DFT results

When V4Co5Sb5(110) surface [I-4] (a half layer of Sb termination above Co) is calculated with r2SCAN meta-GGA, the averaged surface energy E_surf is 1.74 J/m2, the position of filled surface states above the valence band edge is 0.28 eV, the E_CBM − ESS (lowest unoccupied surface state) is 0.35 eV and the mean tensile surface stress τ (in-plane average) is 1.5 N/m.

We ran HSE06 hybrid DFT on the (10-12) surface of CsFe3(SeO3)2F6 [P-3m1] (ending in F over O, from the bulk band edges) and found that its ionisation energy is 8.63 eV.

When interstitial Sc in Sc4In2O9 [P-3c1] is calculated with DD-RSH-CAM (remark: further charges may be stable), the E(+3/+2) - E_VBM is 4.89 eV, the E_CBM - E(+3/+2) is 1.61 eV, the E(+2/+1) - E_VBM is 6.03 eV and the E_CBM - E(+2/+1) is 0.48 eV.

We ran r2SCAN meta-GGA on Fe5Al6(100) surface [Immm] (Fe5Al6 termination above Fe5Al6) and found that its surface formation energy is 1.69 J/m2.

When N_Se in MgCd2Se2S [Cmc21] is calculated with r²SCAN+rVV10 with HSE06 band edges (remark: further charges may be stable), the number of unpaired spins in charge state 0 is 1 and the number of unpaired spins in charge state -1 is 0.00.

We ran r²SCAN with HSE06 band edges on Pr_Bi in Bi3In5S12 [C2/m] (site 4i at 0.32 0 0.77) (remark: 4f levels left out) and found that its E(+2/0) - E_VBM is 0.62 eV and its E_CBM - E(+2/0) is 1.47 eV.

We ran r²SCAN+rVV10 on the (010) surface of Ba2MgAs2 [Cmc21] (ending in Ba over As, from the bulk band edges) and found that its EA is 1.82 eV.

We ran r2SCAN meta-GGA on the (221) surface of Mg4VN4 [P-1] (ending in N over MgVN, from the bulk band edges) and found that its EA is 3.07 eV.

When Cs5Cd2Tl11(010) surface [Amm2] (2 Cs termination above 2 Tl) is calculated with r2SCAN meta-GGA, the average surface stress (fxx + fyy)/2 (positive in tension) is 0.2 N/m.

We ran r²SCAN with HSE06 band edges on Te vacancy in CoGeTe [Pbca] and found that its E(+1/0) - E_VBM is 0.29 eV and its donor ionization energy (+1/0) is 0.51 eV.

We ran r2SCAN meta-GGA on Co7NiSi16(100) surface [Fm-3m] (a half layer of Co termination above 8 Si) and found that its E_vac − EF is 4.17 eV.

We ran r2SCAN meta-GGA on Li3SrMnN3(0001) surface [R-3] (3 Li termination above 3 N, from the bulk band edges) and found that its EA is 1.08 eV.

We ran r2SCAN meta-GGA on Na2CaP2O7(011) surface [P-1] (Ca termination above 2 O) and found that its position of filled surface states above the valence band edge is 0.39 eV and its average surface stress (fxx + fyy)/2 (positive in tension) is -0.7 N/m.

When a N_O-Ge_Ga pair in β-Ga2O3 is calculated with r2SCAN meta-GGA, the binding energy of the complex for Ge_Ga[+1] + N_O[+1] -> (Ge_Ga-N_O)[+2] (positive if bound) is -0.42 eV, the binding energy of the complex for Ge_Ga[+1] + N_O[0] -> (Ge_Ga-N_O)[+1] (positive if bound) is 0.14 eV and the binding energy of the complex for Ge_Ga[+1] + N_O[−1] -> (Ge_Ga-N_O)[0] (positive if bound) is 0.84 eV.

We ran r2SCAN meta-GGA on V_Ti[0] in Cu3Au-type TiPt3 (Ti-rich) and found that its energy of formation with atoms fixed at their unrelaxed positions is 2.73 eV and its total magnetic moment change ΔM is 0.0 μB.

We ran r²SCAN+rVV10 on a self-trapped hole polaron in Cd8Te7Se [F-43m] (remark: no self-trapped carrier was found) and found that its EST is 0.00 eV.